- HZO (HfZrO4) [Pc, monoclinic], H in an interstitial position complexed with a missing Zr atom, alloy with ordered site occupancies, energetically preferred defect structure taken separately for each charge: DD-r2SCAN (remark: not checked against measurements) trap level Et − Ev (-/3-) 1.97 eV, pressure coefficient of the (-1/-3) charge transition level with respect to the valence band edge 7 meV/GPa, pressure dependence of the (-1/-3) level depth below EC, d(EC − ET)/dP 7 meV/GPa
- zinc-blende gallium(III) arsenide [F-43m, cubic], N in an interstitial position: r2SCAN with HSE06 band edges + a polaron self-interaction correction (remark: a lower state may be missing; spin-orbit coupling matters here, and is left out; may be too deep) trap level Et − Ev (0/-) 0.91 eV, trap depth Ec − Et (0/-) 0.45 eV
- adatom of Au on free-standing monolayer WS2 (2H) under 2% biaxial compression: rev-vdW-DF2 (remark: such values missed their lab check) trap level Et − Ev (+/0) 0.05 eV, trap depth Ec − Et (+/0) 1.82 eV, absolute (+1/0) transition level (vacuum level = 0) -5.79 eV, trap level Et − Ev (0/-) 1.54 eV, trap depth Ec − Et (0/-) 0.33 eV, absolute (0/-1) transition level (vacuum level = 0) -4.30 eV
- monoclinic hafnium dioxide, Ru in an interstitial position, net spin moment: 1 μB for charge +3, 2 μB for charge +2: DD-r2SCAN (remark: the spin is unsure) trap level Et − Ev (3+/2+) 2.12 eV, trap depth Ec − Et (3+/2+) 4.46 eV
- substrate-free 1L 2H-MoSe2 with one Hf adatom: dielectric-dependent range-separated hybrid r2SCAN (remark: a charge is only barely stable; such values missed their lab check) trap level Et − Ev (2+/+) 0.05 eV, trap depth Ec − Et (2+/+) 2.39 eV, absolute (+2/+1) transition level (vacuum level = 0) -5.94 eV
- C [Fd-3m], Hg on C's site, net spin 2 μB at charge 0 and 1 μB at charge -1: hybrid DFT (HSE06) (remark: the spin is unsure) trap level Et − Ev (0/-) 2.74 eV, trap depth Ec − Et (0/-) 2.56 eV
- rhombohedral YOF [R-3m], Mo on Y's site: hybrid DFT (HSE06) (remark: less sure for a partly filled d or f shell; the host's gap may be too narrow) trap level Et − Ev (3+/2+) 1.97 eV, trap depth Ec − Et (3+/2+) 4.66 eV, trap level Et − Ev (2+/+) 2.66 eV, trap depth Ec − Et (2+/+) 3.97 eV, trap level Et − Ev (+/0) 4.41 eV, trap depth Ec − Et (+/0) 2.22 eV
- diamond-cubic germanium [Fd-3m, cubic], F in an interstitial position complexed with a lattice vacancy, net spin moment: 0 μB for charge +1, 1 μB for charge 0: hybrid DFT (HSE06) trap level Et − Ev (+/0) 0.07 eV, trap depth Ec − Et (+/0) 0.72 eV